Substitutional calcium on the gallium site complexed with a gallium vacancy in β-gallium oxide (space group C2/m) (4-fold O-coordinated Ga site (mean distance 1.84 Å) and 6-fold O-coordinated Ga site (mean distance 2.00 Å), total magnetic moment 2 μB for q = 0 and 1 μB for q = -1) was studied in DD-r2SCAN (remark: the same atoms are lower as another defect; from an extrapolated curve; such barriers missed their lab check, and real ones can be far lower), where its classical activation energy for electron capture at charge 0, from the CC diagram equals 0.45 eV.

Within HISS, substitutional vanadium on the tin site in tetragonal rutile tin dioxide (N↑ − N↓ equivalent to 0 μB at q = +1 and 1 μB at q = 0) (remark: such barriers missed their lab check, and real ones can be far lower) is found to have a classical activation energy for electron capture at charge +1, from the CC diagram of 0.35 eV, a Marcus activation energy for electron capture by the defect in charge state +1 of 0.56 eV, an Eb,p (classical, CC diagram, q = 0 before capture) of 0.01 eV and an Eb (Marcus), hole capture, q = 0 of 0.00 eV.

Substitutional copper on the hafnium site in hafnium silicate (space group I4₁/amd) (N↑ − N↓ equivalent to 3 μB at q = 0 and 2 μB at q = -1) was studied in DD-r2SCAN (remark: the same atoms are lower as another defect; the spin is unsure; the carrier moves to other atoms on the way, and a lower barrier may exist; such barriers missed their lab check, and real ones can be far lower), where its Eb,p (classical, CC diagram, q = -1 before capture) equals 0.19 eV and its Eb (Marcus), hole capture, q = -1 equals 0.03 eV.

C on N's site next to a vacancy of N in β-Si3N4 (space group P63/m) (on the N site with 3 Si neighbours at a mean 1.73 Å and the N site with 3 Si neighbours at a mean 1.74 Å, net spin 1 μB at charge -1 and 0 μB at charge -2, in a metastable form at charge -2) was studied in r²SCAN (remark: the pair isn't bound at some charges; such barriers missed their lab check, and real ones can be far lower), where its classical activation energy for electron capture at charge -1, from the CC diagram equals 0.13 eV, its Marcus activation energy for electron capture by the defect in charge state -1 equals 0.08 eV and its Eb (Marcus), hole capture, q = -2 equals 1.20 eV.

Interstitial Ru in 4H-SiC (space group P63mc) (net spin 1 μB at charge -1 and 0 μB at charge -2) was studied in DD-r2SCAN (remark: the carrier changes its orbital on the way; such barriers missed their lab check, and real ones can be far lower), where its classical activation energy for electron capture at charge -1, from the CC diagram equals 0.08 eV, its Marcus activation energy for electron capture by the defect in charge state -1 equals 0.04 eV and its Eb (Marcus), hole capture, q = -2 equals 1.89 eV.

Substitutional cobalt on the indium site in bixbyite indium oxide (space group Ia3̄) (at the In site with 6 O neighbors (average distance 2.18 Å), spin moment 1 μB in the +1 charge state and 2 μB in the 0 charge state, with the 0 charge state in a metastable structure) was studied in DD-r2SCAN (remark: a lower electronic state was found; the host also self-traps holes; such barriers missed their lab check, and real ones can be far lower), where its Eb,p (classical, CC diagram, q = 0 before capture) equals 0.12 eV and its Eb (Marcus), hole capture, q = 0 equals 0.05 eV.

Substitutional iron on the gallium site complexed with a gallium vacancy in wurtzite gallium nitride (space group P6₃mc) (N↑ − N↓ equivalent to 5 μB at q = -1 and 6 μB at q = -2) was studied in DD-r2SCAN (remark: may be a broken-symmetry spin state; the spin is unsure; the carrier's state changes on the way, so the curve is extrapolated; from an extrapolated curve; such barriers missed their lab check, and real ones can be far lower), where its classical activation energy for electron capture at charge -1, from the CC diagram equals 0.62 eV.

Substitutional iron on the zirconium site in monoclinic zirconia (space group P2₁/c) (N↑ − N↓ equivalent to 5 μB at q = -1 and 4 μB at q = -2) was studied in HISS (remark: the carrier changes its orbital on the way; from an extrapolated curve; such barriers missed their lab check, and real ones can be far lower), where its classical activation energy for electron capture at charge -1, from the CC diagram equals 0.48 eV.

Within r²SCAN, Zr on Si's site next to interstitial O in α-quartz SiO2 (space group P3221) (net spin 1 μB at charge -1 and 0 μB at charge -2, in a metastable form at charge -1) (remark: such barriers missed their lab check, and real ones can be far lower) is found to have a classical activation energy for electron capture at charge -1, from the CC diagram of 0.23 eV and a Marcus activation energy for electron capture by the defect in charge state -1 of 0.38 eV.

Substitutional aluminum on the hafnium site complexed with substitutional aluminum on the hafnium site in monoclinic hafnium oxide (space group P2₁/c) (net spin moment: 0 μB for charge 0, 1 μB for charge -1, metastable defect configuration for charge -1) was studied in HISS (remark: a lower electronic state was found; one charge is never the lowest (negative U); one vibration describes it poorly; from an extrapolated curve; such barriers missed their lab check, and real ones can be far lower), where its classical activation energy for electron capture at charge 0, from the CC diagram equals 0.10 eV and its Marcus activation energy for electron capture by the defect in charge state 0 equals 0.04 eV.

A titanium vacancy in rutile titanium dioxide (N↑ − N↓ equivalent to 2 μB at q = 0 and 1 μB at q = -1) was studied in DD-r2SCAN (remark: one charge is never the lowest (negative U); one vibration describes it poorly; depends on the cell's size; from an extrapolated curve; such barriers missed their lab check, and real ones can be far lower), where its classical activation energy for electron capture at charge 0, from the CC diagram equals 0.05 eV and its Marcus activation energy for electron capture by the defect in charge state 0 equals 0.03 eV.

Within HSE, a substitutional gallium dopant complexed with a substitutional sulfur dopant in germanium-I (N↑ − N↓ equivalent to 0 μB at q = +1 and 1 μB at q = 0) (remark: depends on the cell's size; from an extrapolated curve; such barriers missed their lab check, and real ones can be far lower) is found to have a classical activation energy for electron capture at charge +1, from the CC diagram of 0.32 eV.